DFT results

PbBi4Nb2O11Te in Pmc21 by DFT (r2SCAN) => shear modulus 37 GPa, Young's modulus 91 GPa